With r2SCAN+rVV10//rev-vdW-DF2, we obtain for atomic N adlayer on Ir(100) (periodic surface cell of 1.19 square nanometres) a mean formation energy per adsorbate (0.8 per nm², against N2(g)) of -0.28 eV, a mean formation energy per adsorbate (5.0 per nm², against N2(g)) of -0.31 eV and a mean formation energy per adsorbate (6.7 per nm², against N2(g)) of -0.28 eV.

With rev-vdW-DF2, we obtain for an adsorbed layer of CHC on Al-terminated Ni₂Al₃(101̄1) (periodic surface cell of 1.21 square nanometres) (remark: not checked against measurements; the surface itself rearranges; at best metastable in rev-vdW-DF2) a mean formation energy per adsorbate (9.1 per nm², against CH4(g) and H2(g)) of 3.58 eV and a mean formation energy per adsorbate (10.8 per nm², against CH4(g) and H2(g)) of 3.86 eV.

Calculations on NH₂/θ-CuAl₂(101) (Al/Cu-terminated) (periodic surface cell of 1.41 square nanometres) with r2SCAN+rVV10//rev-vdW-DF2 (remark: not checked against measurements; at best metastable in rev-vdW-DF2; may be far too high, as forms that rebuild the surface were set aside) yield a mean formation energy per adsorbate (11.4 per nm², against NH3(g) and H2(g)) of -0.66 eV and a mean formation energy per adsorbate (12.8 per nm², against NH3(g) and H2(g)) of -0.49 eV.

With RPBE//rev-vdW-DF2, we obtain for SiF overlayer on Ti₅Si₃(0001) with both Si and Ti exposed (periodic surface cell of 1.44 square nanometres) (remark: not checked against measurements; the program warned about an electronic state) a mean formation energy per adsorbate (0.7 per nm², against HF(g), SiH4(g) and H2(g)) of -1.31 eV, a mean formation energy per adsorbate (4.2 per nm², against HF(g), SiH4(g) and H2(g)) of -1.55 eV, a mean formation energy per adsorbate (5.6 per nm², against HF(g), SiH4(g) and H2(g)) of -1.43 eV, a mean formation energy per adsorbate (6.3 per nm², against HF(g), SiH4(g) and H2(g)) of -1.37 eV and a mean formation energy per adsorbate (8.3 per nm², against HF(g), SiH4(g) and H2(g)) of -1.10 eV.